First-principles data

## Ru(acac)3 adsorbed on Al-precovered Ru(10-15) (5.9 Al/nm²), 1.69 nm² cell, acac: acetylacetonate
rev-vdW-DF2 results
nearest surface Al distance from adsorbate O: 1.80 Å
nearest surface Ru distance from adsorbate C: 2.17 Å
nearest surface Ru distance from adsorbate H: 1.92 Å
intramolecular Ru–C bond length of the adsorbed species: 2.16 Å
longest C–C bond in the adsorbed species: 1.53 Å
longest Ru-O bond length in the adsorbate: 2.11 Å

## O2 on θ-CuAl2(101), Al/Cu termination
rev-vdW-DF2 results
remark: some starts fell apart, so it may be short-lived
nearest surface Al distance from adsorbate O: 1.78 Å
nearest surface Cu distance from adsorbate O: 2.04 Å
oxygen–oxygen bond length in the adsorbate: 1.53 Å